First-principles data

At the binary-encounter-Bethe (BEB) theory on G0W0 levels//ωB97X-D3(BJ) level, gaseous Si(OH)2(OEt)2 (name: diethoxydihydroxysilane) (remark: not checked against measurements) shows a Maxwellian-averaged ionization rate coefficient at an electron temperature of 2 eV of 2.6e-16 m³/s, a Maxwellian-averaged ionization rate coefficient at an electron temperature of 3 eV of 2.7e-15 m³/s, a Maxwellian-averaged ionization rate coefficient at an electron temperature of 5 eV of 2.2e-14 m³/s and a Maxwellian-averaged ionization rate coefficient at an electron temperature of 10 eV of 1.3e-13 m³/s.